When the hcp Ru(0001) / 3.5 H atoms per nm² / hcp Ru(0001) junction (listed from the bottom up, close-packed rows parallel) is calculated with DFT (r2SCAN) (remark: this method missed its lab check; an idealized interface), the work of separation (at the weakest cut) is 5.11 J/m².
When N(O)-Liᵢ in α-quartz SiO₂ (net spin 1 μB at charge -1 and 0 μB at charge -2, in a metastable form at charge -2) is calculated with hybrid DFT (HSE06) (remark: one charge is never the lowest (negative U); the pair isn't bound at some charges; such barriers missed their lab check, and real ones can be far lower), the classical capture barrier from the configuration-coordinate curves (electron capture at charge -1) is 0.39 eV.
When a substitutional technetium impurity at the hafnium site in monoclinic hafnium oxide (P21/c) (charge +1, spin 1, about C1 symmetry, nucleus: O with 1 Tc at 1.99 Å and 2 Hf at 2.09 Å, 1.99 Å from the atom with the most spin) is calculated with r²SCAN on HSE06 geometries (remark: in a test radical the isotropic part was over 25% off the all-electron value), the isotropic ¹⁷O hyperfine coupling a is -4.37 MHz and the axial ¹⁷O hyperfine coupling b (A∥ = a + 2b) is -2.85 MHz.
When an In atom (bonded to 5 O; 3.09 Å from the defect) at an O vacancy with one H 2.8 Å away (charge -1; as H on metal; the missing O was bonded to 4 In; the metals nearest to the vacant site are In at 1.8 Å, In at 2.1 Å, In at 2.1 Å, In at 2.6 Å and In at 3.7 Å) in amorphous In₂O₃ (a-In₂O₃) is calculated with DFT (r2SCAN) (remark: such values missed their lab check, which had only other elements; a learned potential made the glass; it may ionize in a larger cell; metals trap two of the electrons, and in HSE06 such forms are almost never as stable as charge +1), the quadrupole coupling C_Q of ¹¹⁵In is 349 MHz and the field-gradient asymmetry η is 0.42.
When the band of the antisymmetric C-H stretch of CH3 bonded to Ir (2 modes per cell) at the reacting site after the step GaMe3 → GaMe2* + Me* on adsorbate-free Ir(111) (1.0 nm² cell) is calculated with DFT (PBEsol) (remark: not checked against measurements; the product may have lower forms), the infrared intensity (per cell, field normal to the surface) is 0.0 km/mol.
When cleavage along the (01-12) plane of SiC (No. 186) (4H polytype, a corrugated cut whose sides interlock by 0.10 Å, with C outermost on one side and Si on the other) is calculated with r²SCAN+rVV10 on r²SCAN geometries (remark: not checked against measurements), the peak traction (in rigid separation, estimated at r2SCAN's peak opening) is 71.5 GPa.
When a lone Hf adatom at a square-microfaceted A step on Ni(111) is calculated with transition-state theory on RPBE (remark: the same calculation in r2SCAN+rVV10 missed its lab check on barriers; only a scale, as the barrier is under 3 kT), the rate per path of hopping on the terrace (100 °C) is 1.1e+11 s⁻¹, the rate per path of hopping on the terrace (250 °C) is 2.4e+11 s⁻¹ and the rate per path of hopping on the terrace (400 °C) is 3.7e+11 s⁻¹.
We ran DD-PBE0 on HSE06 geometries on the Os(Al) defect in alpha-Al₂O₃ (charge +2, spin 3/2, about C3 symmetry, nucleus: Al with 6 O at 1.84 to 1.98 Å, 3.52 Å from the atom with the most spin, mean of 3 alike) and found that its net spin on the atom (in its Voronoi cell) is 0.003 electrons.
When one additional C atom incorporated in an amorphous Ta₃₆Si₁₄N₅₀ matrix (in one cell, at the most stable site, with nearby atoms Ta 2.03, Ta 2.21, Ta 2.25, Ta 2.39, Ta 2.58 Å away, without zero-point energy) is calculated with PBEsol on rescaled r²SCAN geometries (remark: not checked against measurements; a most stable site has a host atom moved to another place, and a lower one may have been missed; a learned potential made the glass), the solution energy at the most stable site (per atom, from diamond) is -0.14 eV.
We ran HSE06 ΔSCF on an added Si atom (bonded to 1 H at 1.45 Å, 2 N at 1.71 Å and 1 Si at 2.29 Å; 5.8 Å into the amorphous Si3N4 from the interface) at interstitial Si (charge -2; 5.8 Å into the amorphous Si3N4 from the interface) in a stack of SiO₂ on the Si₃N₄ substrate (remark: atoms' shifts narrowly missed their lab check; one small model of the interface; includes a wider rearrangement of the stack; a bond of the stack has broken; the frozen core made Si's shifts 12% too large in test molecules) and found that its core-level Si 2p binding-energy shift (relative to the mean line inside the amorphous Si3N4 without the defect) is -2.46 eV.
We ran ωB97X-D3(BJ) on the homogeneous gas-phase step Pt(2,4-pentanedionate)2 + O ⟶ Pt(CH₃C(O)CHC(CH₂)O)(2,4-pentanedionate) + OH (acac: acetylacetonate) and found that its C-H distance (reacting bond in the first reactant) is 1.10 Å, its C-H Mayer bond order (reacting bond in the first reactant) is 0.96, its Hirshfeld charge on the Pt in the first reactant is 0.34 e and its Hirshfeld charge on the C at the reaction site in the first reactant is -0.11 e.
When the band of the wag of NH2 bonded to Hf and Si (the 3rd highest in wavenumber of 3 such; one mode per cell) at the reacting site before the step N-H* + N-HfCl3* → (N)2HfCl2* + HCl (earlier: HfCl4 binds at N-H and loses Cl as HCl) on β-Si₃N₄(0001) surface terminated with 6.0 NH₂ and 6.0 NH per nm² (1.5 nm² cell) is calculated with DFT (PBEsol) (remark: such values missed their lab check in r2SCAN+rVV10; less sure, as it couples to atoms that were held), the harmonic wavenumber is 701 cm-1.
We ran rev-vdW-DF2//r²SCAN+rVV10 on SiF₄ adsorbed on GaN(0001) with OH on 3/4 of the top Ga atoms and H₂O on the remaining 1/4 (coverage 0.95 per nm², intact) (remark: not checked against measurements; the slab has an unscreened polarization field; the surface is metastable, as it has a lower form; a bond of the surface opens) and found that its adsorption energy (negative if bound) is -0.84 eV.
We ran rev-vdW-DF2 on HN(CH3)2 adsorbed on Al-terminated γ-TiAl(110) precovered with 17.5 Al per nm² (1.37 nm² cell) and found that its shortest bond from adsorbate N to surface Al is 2.08 Å and its C-N bond length within the adsorbate is 1.48 Å.
We ran r²SCAN on HSE06 geometries on N(O)-Y(Zr) in HfZrO₄ (No. 7) (polar orthorhombic phase, Hf and Zr in alternate (001) planes, charge +1, spin 1/2, on the O site with 2 Hf and 1 Zr at a mean 2.11 Å, about C1 symmetry, nucleus: Y with 7 O at 2.15 to 3.02 Å and 1 N at 2.62 Å, part of the defect, 2.62 Å from the atom with the most spin) and found that its net spin on the atom (in its Voronoi cell) is 0.021 electrons.
When [MoO₂(C₂H₃O₂)(C₂H₄O₂)(OH)(H₂O)] = [MoO₃(C₂H₃O₂)(C₂H₄O₂)]⁻ + H₂O + H⁺ in water (ligand, in any protonation state: acetate) is calculated with DLPNO-CCSD(T)/CBS//B3LYP-D4 plus ωB97M-V/SMD solvation with no outer waters and a literature proton hydration energy (remark: the same calculation in ωB97M-V/SMD missed its lab check; the method's mean absolute error on like measurements is 4.4 log units), the pKa at 25 °C is -0.5.
We ran LAK ΔSCF on r²SCAN geometries on an In atom (with a share of the trapped electrons; neighbours O at 2.16, 2.23, 2.27, 2.28 and 2.36 Å; nearest metal In at 3.05 Å; 1.74 Å from the defect) at an O vacancy with one H 2.0 Å away (charge -1; as H on metal; the missing O was bonded to 3 In; the metals nearest to the vacant site are In at 1.7 Å, In at 1.7 Å, In at 2.2 Å, Ga at 3.6 Å and Ga at 3.6 Å) in amorphous 3:1:2 indium-gallium-zinc oxide (remark: not checked against measurements; a learned potential made the glass; metals trap two of the electrons, and in HSE06 such forms are almost never as stable as charge +1; without the cell's charged background, about 0.2 eV higher per unit of positive charge) and found that its core-level In 3d binding-energy shift (relative to its element's mean in the defect-free film) is -0.09 eV.
We ran DFT (r2SCAN) on Ta diffusion along the coincidence interface of Mo(001) with TiN(001) (matched at 8:9 surface cells, rotated by 45°, TiN strained by -0.7% and -0.7%) (remark: this method missed its lab check; an idealized interface) and found that its activation energy including any defect formation (along [010]) is 2.76 eV and its activation energy including any defect formation (along [-100]) is 2.76 eV.
When Ge-doped InAlP₂ (P-4m2, 1.4×10²¹ cm⁻³, 12.5% of Al sites substituted) (ordered alloy, periodic array of neutral dopants, at the undoped r2SCAN lattice, no spin-orbit coupling) is calculated with DFT (r2SCAN) (remark: not checked against measurements), the computed mean energy of the minority-spin Ge s level in the gap (above the valence band edge) is 1.88 eV, the computed bottom of the minority-spin Ge s level in the gap (above the valence band edge) is 1.63 eV, the computed top of the minority-spin Ge s level in the gap (above the valence band edge) is 2.01 eV, the filling of the minority-spin Ge s level in the gap is 5 % and the share on Ge of the minority-spin Ge s level in the gap is 27 %.
We ran r²SCAN+rVV10 on the etch step (*Ge)2(*GeBr)GeBr + Cl(g) → (*Ge)2GeBrCl + *GeBr• (Cl• breaking the Ge-Ge dimer bond) on Ge(100)(2×1)-Br, one Br atop each dimer atom (1.28 nm² cell) (remark: not checked against measurements; without the halogen atom's spin-orbit coupling) and found that its adsorption energy before reaction (negative if bound) is -0.48 eV, its reaction energy (from the separated reactants to the product) is -1.35 eV and its reaction energy (from the separated reactants to the product, at the best site found) is -1.44 eV.
We ran HSE06 on r²SCAN geometries on an In atom (bonded to 5 O; 3.91 Å from the defect) at interstitial H (charge -1; as H on metal; nearest metals Zn at 1.7 Å, In at 2.1 Å, In at 3.0 Å, Zn at 3.3 Å and In at 3.9 Å) in indium zinc oxide (amorphous, 2 In per 1 Zn) (remark: such values missed their lab check, which had only other elements; a learned potential made the glass; usually not the lowest form at this charge) and found that its quadrupole coupling C_Q of ¹¹⁵In is -184 MHz.
We ran HSE06+rVV10 on r²SCAN+rVV10 geometries on one Y atom on free-standing monolayer 1H-MoSe2 with two neighbouring empty Se columns (remark: not checked against measurements; a trap on the path costs more to leave; the highest hop lies on one face, not in the crossing; leaving the opening costs more) and found that its barrier to pass through the sheet from where it lands is 0.73 eV.
When NO on anatase TiO₂(101) fluorinated to 5.2 nm⁻² terminal F plus 5.2 nm⁻² bridging F (coverage 0.86 per nm², intact) is calculated with r²SCAN+rVV10 (remark: the gap nearly closes, so it's sensitive to the cell and method), the deformation energy of the surface is 0.07 eV, the deformation energy of the adsorbate is 0.05 eV, the interaction energy of the deformed adsorbate and surface is -0.52 eV, the nonlocal dispersion term of the adsorption energy is -0.10 eV, the zero-point energy change on adsorption is 0.02 eV and the highest harmonic wavenumber of the adsorbate is 1973 cm-1.
We ran HSE06 on r²SCAN geometries on an O atom (bonded to 2 Ga and 1 Zn; 2.85 Å from the defect) at interstitial H (charge -1; as a hydroxyl; nearest metals Ga at 2.5 Å, Zn at 2.5 Å, Zn at 2.5 Å, Ga at 3.0 Å and Ga at 3.0 Å) in gallium zinc oxide (amorphous, 2 Ga per 1 Zn) (remark: such values missed their lab check; a learned potential made the glass; metals trap two of the electrons; includes a lasting rearrangement of the glass) and found that its quadrupole coupling C_Q of ¹⁷O is 5.14 MHz.